CO2 (Pa-3), pressure: 3 GPa | rVV10 (remark: doubtful) | mh* (harmonic average over directions) 3.352 m_0
LiMgSeH (R-3m) | TASK | mh* (harmonic average over directions) 0.859 m_0
C13H6S12 (P-1), pressure: 0.5 GPa | r²SCAN+D4 | mh* (harmonic average over directions) 1.114 m_0
CsKI2O6 (Pm), biaxial ε∥ = +1.5%, (001) plane | GLLB-SC | mh* (harmonic average over directions) 0.876 m_0
PbZn3SSe3 (Pmm2), +1% uniaxial strain along [010] | r2SCAN (remark: doubtful) | mh* (harmonic average over directions) 0.482 m_0
CdScSbS (R3m) | r2SCAN (remark: doubtful) | mh* (harmonic average over directions) 1.228 m_0
Ca2GaNbO6 (I4/m) | WC (remark: doubtful) | mh* (harmonic average over directions) 2.035 m_0
Ag2SiS3 (P21/c), biaxial ε∥ = +1%, (001) plane | PBEsol | mh* (harmonic average over directions) 1.851 m_0 | strain-induced change in total energy 0.712 meV atom⁻¹ | ⟨σ∥⟩ (tension positive) 0.577 GPa
HfH2S2 (C2/m) | rev-vdW-DF2 (remark: doubtful) | mh* (harmonic average over directions) 0.378 m_0
KMgBiI6 (P312), pressure: 3 GPa | BLYP (remark: doubtful) | mh* (harmonic average over directions) 1.176 m_0
Lu4ZrSn3O14 (R-3m), cell parameters taken from Lu4Sn3GeO14 | r2SCAN | mh* (harmonic average over directions) 1.110 m_0
Mg2MoO5 (Cmcm), pressure: 10 GPa | PBEsol | mh* (harmonic average over directions) 1.567 m_0
KLaTi2O6 (Amm2), on the lattice of KLaHf2O6 | PBEsol | mh* (harmonic average over directions) 1.377 m_0
NaNbWO6 (P-421m), biaxial ε∥ = +1%, (001) plane | PBEsol | mh* (harmonic average over directions) 4.334 m_0 | strain-induced change in total energy 1.954 meV atom⁻¹ | ⟨σ∥⟩ (tension positive) 2.708 GPa
Sn3As4 (P-43m), at 1 GPa | PBEsol | mh* (harmonic average over directions) 0.339 m_0
Mg2Al2CdS6 (C2/m) | SCAN | mh* (harmonic average over directions) 0.669 m_0
Bi3SbV4O16 (P2), +1.6% biaxial strain in the (100) plane, other dimensions held | r2SCAN (remark: doubtful) | mh* (harmonic average over directions) 1.401 m_0
Mg2SnZnO4 (P2/m), at 4 GPa | HSE06 (remark: doubtful) | mh* (harmonic average over directions) 0.928 m_0
BaNb2O6 (Pbcn) | r2SCAN | mh* (harmonic average over directions) 2.894 m_0
Si3Ge5O16 (P1), pressure: 3 GPa | r2SCAN (remark: doubtful) | mh* (harmonic average over directions) 3.948 m_0
LiMgFeO3 (Imm2), +1.5% uniaxial strain along [001] | r2SCAN (remark: doubtful) | mh* (harmonic average over directions) 1.507 m_0
C14H8Se2 (P21/c) | LDA | mh* (harmonic average over directions) 2.248 m_0
LiCdBN2 (I-4m2), cell parameters taken from LiMgBN2 | PBEsol | mh* (harmonic average over directions) 0.855 m_0 | elastic stiffness coefficient c11 128.9 GPa | elastic stiffness coefficient c12 153.6 GPa | elastic stiffness coefficient c13 148.0 GPa | elastic stiffness coefficient c33 207.4 GPa
BaHSeI (P63mc) | PBEsol | mh* (harmonic average over directions) 1.751 m_0 | isotropic shear modulus μ (Hill approximation) 4.44 GPa | VRH Young's modulus 12.28 GPa | elastic stiffness coefficient c11 24.30 GPa | elastic stiffness coefficient c12 20.68 GPa
pyrochlore Bi2Sn2O7 (Fd-3m), +1% biaxial strain in the (110) plane | HLE16 (remark: doubtful) | mh* (harmonic average over directions) 4.549 m_0
MgBeZn2Te4 (P3m1) | PBEsol+D3(BJ) | mh* (harmonic average over directions) 0.313 m_0
K2MgGeS4 (I-42m) | BLYP+D3 (remark: doubtful) | mh* (harmonic average over directions) 1.593 m_0
TiSn3S7Se (R3m) | MVS (remark: doubtful) | mh* (harmonic average over directions) 0.996 m_0
LiHfRhPb (F-43m) | LDA (VWN) | mh* (harmonic average over directions) 0.560 m_0
LiFeBr2I2 (C2), biaxial ε∥ = +1.5%, (001) plane | HSE06 | mh* (harmonic average over directions) 3.504 m_0 | maximum atom-resolved spin moment 3.963 μB | strain-induced change in total energy 0.499 meV atom⁻¹ | ⟨σ∥⟩ (tension positive) 0.135 GPa
CsRbLi2Br4 (Imm2), shear strain of +2.4% between the [100] and [010] directions | optPBE-vdW (remark: doubtful) | mh* (harmonic average over directions) 1.300 m_0
CaAl2Te4 (I422), under biaxial strain of +3% in the (110) plane, other dimensions fixed | LMBJ | mh* (harmonic average over directions) 0.601 m_0